{"compound": "cobalt (0001) face carrying 25% of a monolayer of Cl", "method": "RPBE", "remark": "the added element's arrangement is assumed", "work function [eV]": 4.94}
{"compound": "diamond cubic Si", "space_group": "Fd-3m, No. 227", "system": "Au-S pair (Au_{Si}–S_{Si}), charge +1, spin 1, about C3v symmetry, nucleus: Si with 4 Si at 2.35 to 2.36 Å, 5.93 Å from the atom with the most spin, mean of 6 alike", "method": "HSE06 hybrid DFT", "remark": "the ground state is unsure; the isotropic part lacks core polarization", "isotropic ²⁹Si hyperfine coupling a [MHz]": -11.1, "axial ²⁹Si hyperfine coupling b (A∥ = a + 2b) [MHz]": -2.35}
{"compound": "Ge4Se3S", "space_group": "P-1, No. 2", "system": "Bi dopant on a S site, ordered alloy", "method": "DD-RSH-CAM", "remark": "a further charge may be stable; this method missed its lab check", "lowest stable charge [e]": -1}
{"compound": "gas-phase abstraction Ir(cod)Cp + CH3 → Ir(cyclo[CH2CH2CHCHCH2CHCHCH])Cp + CH4", "system": "cod: 1,5-cyclooctadiene", "method": "transition-state theory with Eckart tunneling on r2SCAN-D4//ωB97X-D3(BJ)", "remark": "not checked against measurements", "log10 of the rate constant in cm³ molecule⁻¹ s⁻¹ (100 °C, high-pressure limit)": -15.5, "log10 of the rate constant in cm³ molecule⁻¹ s⁻¹ (200 °C, high-pressure limit)": -15.2, "log10 of the rate constant in cm³ molecule⁻¹ s⁻¹ (300 °C, high-pressure limit)": -14.8, "log10 of the rate constant in cm³ molecule⁻¹ s⁻¹ (400 °C, high-pressure limit)": -14.6}
{"compound": "antimony in place of an titanium atom in amorphous Ru50Ti50", "system": "mean across local environments, one per site", "method": "RPBE on r2SCAN geometries", "remark": "not checked against measurements; a learned potential made the glass; only 1 site gave a value; sites were chosen for an easy hop of the host's atom", "binding energy to a neighbouring Ti vacancy (positive if they attract) [eV]": 0.33, "barrier to hop into a neighbouring Ti vacancy [eV]": 0.65}
{"compound": "a 6-atom Zn cluster on Ti(0001)", "system": "lowest form found, unreacted with the surface", "method": "r2SCAN+rVV10", "remark": "this method missed its lab check; a larger cell may hold a lower, longer shape; the slab's magnetism may be an artefact", "binding energy per atom against isolated adatoms (positive if bound) [eV]": 0.24, "energy to detach one atom as an isolated adatom [eV]": 0.40, "energy per atom relative to the bulk metal [eV]": -0.26, "binding energy per atom against free atoms (positive if bound) [eV]": 1.95, "energy to split into adsorbed clusters of 4 and 2 atoms [eV]": 0.60, "energy to split into adsorbed clusters of 3 and 3 atoms [eV]": 0.48}
{"compound": "amorphous oxide with a metal composition of In:Ga:Zn = 2:1:3", "system": "O atom (bonded to 1 In, 1 Ga and 2 Zn; 2.88 Å from the defect) at an O vacancy (charge 0; the missing O was bonded to 1 In, 1 Ga and 1 Zn; nearest metals Ga at 1.7 Å, Zn at 1.7 Å, In at 2.2 Å, In at 3.0 Å and Zn at 3.3 Å)", "method": "HSE06 on r2SCAN geometries", "remark": "such values missed their lab check; a learned potential made the glass", "quadrupole coupling C_Q of ¹⁷O [MHz]": -1.47}
{"compound": "amorphous indium gallium oxide with an atomic In:Ga ratio of 3:1", "system": "O atom (bonded to 2 In and 1 Ga at 1.89 to 2.20 Å), defect-free quenched configuration #8", "method": "r2SCAN meta-GGA", "remark": "such values missed their lab check; a learned potential made the glass", "quadrupole coupling C_Q of ¹⁷O [MHz]": 4.87, "field-gradient asymmetry η": 0.70}
{"compound": "β-Si3N4(0001) slab with 6.0 NH2 and 6.0 NH surface sites per nm²", "system": "reaction N-Zr(C5H5)(NH2)(NMe2)* + NH3 → N-Zr(C5H5)(NH2)2* + HNMe2 (co-reactant's ligand exchange; following N-H* + ZrCp(NMe2)3 → N-Zr(C5H5)(NMe2)2* + HNMe2 and then N-Zr(C5H5)(NMe2)2* + NH3 → N-Zr(C5H5)(NH2)(NMe2)* + HNMe2; the grafted Zr is bonded to one NH of the surface), 1.50 nm² surface cell", "method": "transition-state theory on HSE06-D3(BJ)//r2SCAN+rVV10", "remark": "r2SCAN+rVV10 missed its lab check on barriers", "log10 of the rate of crossing the barrier in s⁻¹ (from the gas at 1 Torr, per free site, 100 °C)": -5.4, "log10 of the rate of crossing the barrier in s⁻¹ (from the gas at 1 Torr, per free site, 200 °C)": -3.7, "log10 of the rate of crossing the barrier in s⁻¹ (from the gas at 1 Torr, per free site, 300 °C)": -2.5, "log10 of the rate of crossing the barrier in s⁻¹ (from the gas at 1 Torr, per free site, 400 °C)": -1.7, "log10 of the rate constant of crossing the barrier in s⁻¹ (from the adsorbed state, 100 °C)": -0.1, "log10 of the rate constant of crossing the barrier in s⁻¹ (from the adsorbed state, 200 °C)": 2.6}
{"compound": "hydroxylated MgO(111) (13.1 bridging OH/nm²)", "system": "Si atom (bonded to 2 H and 2 Cl, and to O of the surface) of intact adsorbed SiH2Cl2, surface coverage 1.09 nm⁻²", "method": "r2SCAN+rVV10", "remark": "at best metastable, as a reacted form is lower; a bond of the surface opens", "bond length Si-H [Å]": 1.47, "shortest bond length Si-Cl [Å]": 2.25, "longest bond length Si-Cl [Å]": 2.39, "bond length Si-O (to the surface) [Å]": 1.70, "height above the adsorbate-free surface's top heavy atom [Å]": 2.4}
{"compound": "hydroxylated α-Al2O3(0001), with 15.3 bridging OH per nm²", "system": "band of the antisymmetric C-H stretch of CH3 bonded to C (2 modes per cell) at the reacting site after the step O-H* + Ru(EtCp)2 → O-Ru(EtCp)* + EtCpH, 1.4 nm² cell", "method": "DFT (PBEsol)", "remark": "not checked against measurements; the product may have lower forms; rough, from few k-points", "infrared intensity (per cell, summed over both in-plane directions) [km/mol]": 28}
{"compound": "(010) β-Ga2O3 hydroxylated to 5.8 bridging and 5.8 terminal OH/nm²", "system": "C atom (in C2H5Ga; bonded to 2 H, C and Ga) of the adsorbed product of the step O-H* + O-GaEt2* → (O)2GaEt* + C2H6 (earlier: GaEt3 binds at O-H and loses Et as C2H6), surface coverage 0.73 nm⁻²", "method": "PBEsol ΔSCF on r2SCAN+rVV10 geometries", "remark": "its lab check passed, but had no case like this; the product may have lower forms", "core-level C 1s binding energy (from the vacuum level of the adsorbate-free surface, calibrated to one measured line) [eV]": 288.68}
{"compound": "amorphous indium zinc oxide with an atomic In:Zn ratio of 2:1", "system": "O atom (bonded to 1 In and 2 Zn; to 1 In and 3 Zn without the defect; 3.54 Å from the defect) at an O vacancy holding one H (charge +1; as H on metal; the missing O was bonded to 2 In and 1 Zn; nearest metals Zn at 1.8 Å, In at 2.1 Å, In at 2.6 Å, In at 3.7 Å and Zn at 3.8 Å)", "method": "r2SCAN meta-GGA", "remark": "not checked against measurements; a learned potential made the glass; includes a lasting rearrangement of the glass; without the cell's charged background, about 0.2 eV higher per unit of positive charge; with the core hole its sign may differ", "initial-state O 1s binding-energy shift (relative to its element's mean in the defect-free film) [eV]": -0.13, "initial-state O 1s binding-energy shift (relative to the same atom without the defect) [eV]": -0.08}
{"compound": "clean Pt(111) surface", "system": "Si atom (in SiH2; bonded to 2 H, and to 2 Pt of the surface) of the adsorbed product of the step SiH2Cl* → SiH2* + Cl* (earlier: SiH2Cl2 dissociates at its bond to Cl), surface coverage 0.94 nm⁻²", "method": "RPBE ΔSCF on r2SCAN+rVV10 geometries", "remark": "its lab check passed, but had no case like this; the program warned about the relaxation's electronic state; the product may have lower forms", "core-level Si 2p3/2 binding energy (from the Fermi level, calibrated to one measured line) [eV]": 99.38}
{"compound": "hydroxylated m-ZrO2(-111) slab carrying 4.5 bridging OH groups per square nanometre", "system": "reaction O-H* + MgCp2 → O-Mg(C5H5)* + CpH (first ligand exchange), 1.33 nm² surface cell", "method": "RPBE//r2SCAN+rVV10", "remark": "not checked against measurements", "reaction energy (from the separated reactants to the separated products) [eV]": 0.18, "reaction energy (from the separated reactants to the separated products, at the best site found) [eV]": -0.74, "reaction energy (from the separated reactants to the adsorbed products, before desorption) [eV]": 0.46, "desorption energy of the gaseous product [eV]": -0.28}
{"compound": "amorphous oxide with a metal composition of In:Ga:Zn = 10:1:1", "system": "H atom (of a hydroxyl; nearest O at 0.979 and 1.93 Å; its O has In at 2.17 Å (which has 6 O), Ga at 2.28 Å (6 O), In at 2.35 Å (5 O)) at interstitial H (charge -1; as a hydroxyl; nearest metals In at 2.5 Å, In at 2.7 Å, In at 2.8 Å, Ga at 2.8 Å and Ga at 2.9 Å)", "method": "LAK on r2SCAN geometries", "remark": "such values missed their lab check, which had only other elements; a learned potential made the glass; it may ionize in a larger cell; metals trap two of the electrons, and in HSE06 such forms are almost never as stable as charge +1", "quadrupole coupling C_Q of ²H [MHz]": 0.253, "field-gradient asymmetry η": 0.04}
{"compound": "reaction Al(CH3CH(CH2)CH3)2(Me-amd)* → Al(CH3CH(CH2)CH3)(Me-amd)* + CH3CH(CH2)CH3* on Al/Cu-terminated θ-CuAl2(101)", "system": "Me-amd: N,N'-dimethylacetamidinate", "method": "rev-vdW-DF2", "Al-C distance in the transition state (breaking bond) [Å]": 2.17, "magnitude of the transition state's imaginary frequency (rigid slab) [cm-1]": 59, "net Bader charge on the adsorbate in the transition state [e]": -0.28, "zero-point correction to the forward barrier [eV]": 0.00}
{"compound": "an extra Ge atom in amorphous La2O3", "system": "Fermi level at mid-gap", "method": "r2SCAN meta-GGA", "remark": "not checked against measurements; a learned potential made the glass", "most stable charge state [e]": 2}
{"compound": "Ti substituting for Al at the coincidence interface of RuAl(110) with N-terminated TiN(111)", "system": "interfacial solute density of one atom per 1.64 nm², 13:21 surface cells in coincidence at 11.3°, TiN side strained by 1.7% and -1.2%", "method": "r2SCAN meta-GGA", "remark": "not checked against measurements; an idealized interface, with no sites tried inside the TiN; the host has moments that may be an artifact; may not be fully relaxed", "free-surface segregation energy from a substitutional site in bulk RuAl (negative if bound) (solute on the RuAl fracture surface) [eV]": -0.06}
{"compound": "interstitial H near the Si2N2O/Si(001) interface", "system": "within amorphous Si2N2O, 0.4 Å off interface 2, attached to 1 N in charge state q = +1, to 1 N in charge state q = -1", "method": "HISS", "remark": "one site in one model; one charge is only metastable; the H stays a proton, with its electrons on the stack's own atoms; the same calculation in HSE06 missed its lab check", "transition level above valence band of Si (+1/0) [eV]": 2.08, "transition level above valence band of Si (+1/-1) [eV]": 1.67}
{"compound": "cubic In2O3", "system": "C-H pair (C_{O}–H_{i}), charge 0, spin 1/2, about C1 symmetry, nucleus: O with 4 In at 2.15 to 2.24 Å, 2.94 Å from the atom with the most spin", "method": "HSE06 hybrid DFT", "remark": "this charge is never the stable one", "net p spin on the atom (in its PAW sphere) [electrons]": 0.075}
{"compound": "*Al(CH3)Cl2 → *Al(CH3)Cl + *Cl on Ni2Al3(10-11) (Al-terminated)", "method": "rev-vdW-DF2", "remark": "this method missed its lab check", "activation barrier from the adsorbed reactant [eV]": 0.38, "energy of the transition state relative to the gas-phase reactant [eV]": -1.98}
{"compound": "Si vacancy with N in place of C beside it near the interface of nitrided SiO2 on the polar faces of 4H-SiC", "system": "d = 3.2 Å into 4H-SiC, interface 1, 4H-SiC (0001) (Si face)/nitrided SiO2", "method": "TASK", "remark": "one site in one model; shallow levels aren't counted; the defect moves or rebonds away from this site; includes a wider rearrangement of the stack; its rebonding leaves an atom further out short of a bond; a broken-symmetry spin state", "stable charge with the Fermi level at the VBM of 4H-SiC [e]": 3, "stable charge with the Fermi level at the CBM of 4H-SiC [e]": -3}
{"compound": "Σ3 (111)[1-10] symmetric tilt CSL boundary in CsCl-type NiAl with Ni substituted by Mo", "system": "Γ = 1/0.57 atoms/nm²", "method": "RPBE", "remark": "not checked against measurements", "segregation energy from a substitutional site in bulk NiAl (negative if bound) (most stable site) [eV]": -0.24}
{"compound": "amorphous In-Ga-Zn oxide (In:Ga:Zn = 3:2:1)", "system": "Zn atom (neighbours O at 1.87, 1.89 and 2.01 Å; nearest metal Zn at 3.18 Å; 2.47 Å from the defect) at an O vacancy (charge +2; the missing O was bonded to 1 In, 1 Ga and 2 Zn; nearest metals Ga at 2.3 Å, Zn at 2.3 Å, Zn at 2.5 Å, In at 2.6 Å and Zn at 3.1 Å)", "method": "r2SCAN meta-GGA", "remark": "such values missed their lab check; a learned potential made the glass", "quadrupole coupling C_Q of ⁶⁷Zn [MHz]": 49.5, "field-gradient asymmetry η": 0.49}
{"compound": "amorphous indium zinc oxide with an atomic In:Zn ratio of 1:3", "system": "O atom (bonded to 1 In and 3 Zn at 1.92 to 2.15 Å), defect-free quenched configuration #6", "method": "HSE06 on r2SCAN geometries", "remark": "such values missed their lab check; a learned potential made the glass", "quadrupole coupling C_Q of ¹⁷O [MHz]": 0.69}
{"compound": "amorphous oxide with a metal composition of In:Ga:Zn = 1:2:1", "system": "O atom (neighbours Ga at 1.85 Å (which has 4 O), In at 2.01 Å (5 O), In at 2.09 Å (5 O)), melt-quench model no. 5, without defects, 1 eV smearing, energy calibration from the experimental ZnO peak position", "method": "LAK with a full core hole on r2SCAN geometries", "remark": "such values missed their lab check; a learned potential made the glass", "onset of the O K-edge absorption (where the cross-section reaches 0.25 Mb) [eV]": 532.03, "centroid of the O K-edge absorption (over 528 to 548 eV) [eV]": 538.87, "peak energy of the O K-edge absorption (1st of 3 peaks) [eV]": 534.4, "peak energy of the O K-edge absorption (2nd of 3 peaks) [eV]": 537.3, "peak energy of the O K-edge absorption (3rd of 3 peaks) [eV]": 543.6}
{"compound": "amorphous In-Zn oxide (In:Zn = 1:2)", "system": "Zn atom (bonded to 4 O; 3.79 Å from the defect) at an O vacancy holding two H (charge +2; as one H on metal and a hydroxyl; the missing O was bonded to 2 In and 2 Zn; nearest metals In at 2.1 Å, Zn at 2.1 Å, Zn at 2.4 Å, In at 2.8 Å and Zn at 3.0 Å)", "method": "LAK on r2SCAN geometries", "remark": "such values missed their lab check; a learned potential made the glass; the sign means little, as η is near 1", "quadrupole coupling C_Q of ⁶⁷Zn [MHz]": -16.3}
{"compound": "hexagonal La2O3", "space_group": "P-3m1", "system": "Cr on La's site, charge -1, spin 2, about C1 symmetry", "method": "DD-PBE0 on HSE06 geometries", "net spin on all the Cr atoms [electrons]": 3.72, "net spin on all the La atoms [electrons]": 0.05, "net spin on all the O atoms [electrons]": 0.23}
{"compound": "reaction SiH3CH3* → CH3* + SiH3* on Si-terminated IrSi(011) (axes b < a < c) precovered with 4.4 PF3 per nm²", "system": "1.57 nm² surface supercell", "method": "RPBE//rev-vdW-DF2", "energy of the transition state relative to the gas-phase reactant [eV]": 3.05, "energy of the transition state less that on the clean surface, both relative to the gas [eV]": 1.16}
{"compound": "Sc-doped tetragonal (P42/nmc) ZrO2 with Sc on 12.5% of cation sites and compensating vacancies on 3.12% of O sites", "system": "in-plane cell vectors of the polar phase's (111) plane scaled by -2% biaxial strain, own orientation of lowest energy, one special quasi-random Zr28Sc4O62 cell", "method": "r2SCAN+rVV10", "density [g/cm³]": 5.845, "effective polar phonon frequency [cm-1]": 255}
{"compound": "RuSi", "space_group": "Pm-3m", "system": "He trapped at a vacancy of Si, He next to 8 Ru and 6 Si", "method": "r2SCAN meta-GGA", "vibrational energy ħω of He in the fixed host (lowest of three modes) [meV]": 64, "vibrational energy ħω of He in the fixed host (middle of three modes) [meV]": 64, "vibrational energy ħω of He in the fixed host (highest of three modes) [meV]": 64}